DFT results

MnTi₂H₆ (Fm3̄m, no. 225) by r2SCAN => net moment 0.3 μB per atom
KRb₂P (P6₃/mmc, no. 194) by HSE06 => net moment 0.0 μB per atom
lanthanum chromate(V) (I4₁/amd, no. 141) by PBE => net moment 0.2 μB per atom
SnMgBr₄ (C2/m, no. 12) by r2SCAN+rVV10 => net moment 0.0 μB per atom
plutonium(VI) oxide (Pm3̄m, no. 221) by r2SCAN => net moment 0.5 μB per atom
sodium bismuth disulfide (R3̄m, no. 166) by HSE06+D3 => net moment 0.0 μB per atom
PbBr2 (Fm-3m) by r2SCAN+rVV10 => net moment 0.0 μB per atom
LaFe2Ge2 (I4/mmm) by PBE => net moment 0.0 μB per atom
Ta3Fe2Si3C (P63/mcm) by PBE => net moment 0.0 μB per atom
CdLu₂O₄ (Fd3̄m, no. 227) by r2SCAN => net moment 0.0 μB per atom
double perovskite cesium sodium indium chloride by r2SCAN => net moment 0.0 μB per atom
CsTaP₂O₈ (R3̄, no. 148) by r2SCAN => net moment 0.0 μB per atom